Simulation summary

formula; system; theory; remark; result
amorphous ternary oxide containing gallium and zinc in a mole ratio of 5 to 1; O atom (neighbours Ga at 1.84 Å (which has 4 O), Ga at 1.89 Å (5 O), Zn at 2.02 Å (5 O)), quenched sample no. 8, free of defects, convolved with a 1 eV broadening function, energies calibrated on the observed peak of ZnO; r²SCAN with a full core hole; "such values missed their lab check; a learned potential made the glass"; "onset energy of the oxygen K-edge NEXAFS spectrum at the 0.25 Mb level 532.67 eV; intensity-weighted mean energy of the O K-edge absorption (528–548 eV) 538.49 eV; X-ray absorption peak energy Ep (O K edge, 1st of 3 peaks) 534.5 eV; E_peak (O K-edge XAS, 2nd of 3 peaks) 536.5 eV; O K-edge absorption peak energy (3rd of 3 peaks) 544.7 eV"
amorphous In-Ga-Zn-O (In:Ga:Zn = 1:4:1); "O atom (neighbours Ga at 1.82 Å (which has 3 O), Ga at 1.84 Å (4 O); 2.78 Å from the defect) at an O vacancy (charge 0; the missing O was bonded to 1 In and 2 Ga; nearest metals Ga at 1.6 Å, Ga at 1.7 Å, In at 2.0 Å, Ga at 3.0 Å and Ga at 3.3 Å), broadening = 1 eV, energy calibrated to expt. ZnO peak"; r²SCAN with half a core hole; "such values missed their lab check; a learned potential made the glass"; "onset energy of the oxygen K-edge NEXAFS spectrum at the 0.25 Mb level 531.16 eV; intensity-weighted mean energy of the O K-edge absorption (528–548 eV) 538.63 eV; X-ray absorption peak energy Ep (O K edge, 1st of 4 peaks) 532.2 eV; E_peak (O K-edge XAS, 2nd of 4 peaks) 537.4 eV; O K-edge absorption peak energy (3rd of 4 peaks) 541.1 eV; energy position of peak 4 of 4 in the O K-edge X-ray absorption near-edge structure 545.3 eV"
amorphous ternary oxide containing indium and gallium in a mole ratio of 1 to 5; "O atom (neighbours Ga at 1.87 Å (which has 4 O), Ga at 1.88 Å (4 O), Ga at 1.97 Å (4 O); 1.99 Å from the defect) at an O vacancy (charge +2; the missing O was bonded to 1 In and 2 Ga; nearest metals Ga at 2.1 Å, Ga at 2.3 Å, In at 2.4 Å, Ga at 3.1 Å and Ga at 3.2 Å), broadening = 1 eV, energy calibrated to expt. ZnO peak"; r²SCAN with half a core hole; "such values missed their lab check; a learned potential made the glass; includes a lasting rearrangement of the glass"; "onset energy of the oxygen K-edge NEXAFS spectrum at the 0.25 Mb level 533.03 eV; intensity-weighted mean energy of the O K-edge absorption (528–548 eV) 539.44 eV; X-ray absorption peak energy Ep (O K edge, 1st of 2 peaks) 534.9 eV; E_peak (O K-edge XAS, 2nd of 2 peaks) 541.1 eV"
amorphous Ga-Zn oxide (Ga:Zn = 2:1); O atom (neighbours Ga at 1.99 Å (which has 5 O), Zn at 1.99 Å (4 O), Ga at 2.02 Å (5 O), Zn at 2.13 Å (4 O)), defect-free, quenched sample 4, 1 eV broadening, energy scale calibrated to ZnO's measured peak; LAK with a full core hole on r²SCAN geometries; "such values missed their lab check; a learned potential made the glass"; "onset energy of the oxygen K-edge NEXAFS spectrum at the 0.25 Mb level 532.38 eV; intensity-weighted mean energy of the O K-edge absorption (528–548 eV) 538.60 eV; X-ray absorption peak energy Ep (O K edge, 1st of 2 peaks) 534.2 eV; E_peak (O K-edge XAS, 2nd of 2 peaks) 543.7 eV"
amorphous InGaZnO4 quenched at 270 K/ps; O atom (neighbours Ga at 1.90 Å (which has 4 O), Zn at 1.97 Å (4 O), In at 2.24 Å (5 O), In at 2.28 Å (6 O)), quenched sample no. 8, free of defects, convolved with a 1 eV broadening function, energies calibrated on the observed peak of ZnO; LAK with a full core hole on r²SCAN geometries; "such values missed their lab check; a learned potential made the glass"; "onset energy of the oxygen K-edge NEXAFS spectrum at the 0.25 Mb level 532.50 eV; intensity-weighted mean energy of the O K-edge absorption (528–548 eV) 538.16 eV; X-ray absorption peak energy Ep (O K edge, 1st of 2 peaks) 534.8 eV; E_peak (O K-edge XAS, 2nd of 2 peaks) 537.9 eV"
amorphous In-Ga-Zn-O (In:Ga:Zn = 3:2:1); O atom (neighbours Ga at 1.84 Å (which has 4 O), Ga at 2.00 Å (5 O), Zn at 2.05 Å (4 O), Zn at 2.18 Å (5 O)), quenched sample no. 7, free of defects, convolved with a 1 eV broadening function, energies calibrated on the observed peak of ZnO; r²SCAN with a full core hole; "such values missed their lab check; a learned potential made the glass"; "onset energy of the oxygen K-edge NEXAFS spectrum at the 0.25 Mb level 532.50 eV; intensity-weighted mean energy of the O K-edge absorption (528–548 eV) 538.76 eV; X-ray absorption peak energy Ep (O K edge, 1st of 2 peaks) 535.3 eV; E_peak (O K-edge XAS, 2nd of 2 peaks) 538.3 eV"
amorphous ternary oxide containing indium and gallium in a mole ratio of 2 to 1; "O atom (neighbours Ga at 1.86 Å (which has 4 O), Ga at 1.88 Å (4 O), In at 2.08 Å (5 O); 1.87 Å from the defect) at an O vacancy (charge +2; the missing O was bonded to 3 In and 1 Ga; nearest metals Ga at 2.1 Å, In at 2.4 Å, In at 2.6 Å, Ga at 3.2 Å and In at 3.3 Å), broadening = 1 eV, energy calibrated to expt. ZnO peak"; r²SCAN with a full core hole; "such values missed their lab check; a learned potential made the glass"; "onset energy of the oxygen K-edge NEXAFS spectrum at the 0.25 Mb level 532.46 eV; intensity-weighted mean energy of the O K-edge absorption (528–548 eV) 538.81 eV; X-ray absorption peak energy Ep (O K edge, 1st of 2 peaks) 534.8 eV; E_peak (O K-edge XAS, 2nd of 2 peaks) 546.3 eV"
amorphous ternary oxide containing indium and gallium in a mole ratio of 1 to 2; O atom (neighbours Ga at 1.83 Å (which has 4 O), In at 2.12 Å (5 O), In at 2.26 Å (6 O)), quenched sample no. 5, free of defects, convolved with a 1 eV broadening function, energies calibrated on the observed peak of ZnO; r²SCAN with a full core hole; "such values missed their lab check; a learned potential made the glass"; "onset energy of the oxygen K-edge NEXAFS spectrum at the 0.25 Mb level 532.04 eV; intensity-weighted mean energy of the O K-edge absorption (528–548 eV) 538.01 eV; O K-edge XAS peak position (only peak) 533.8 eV"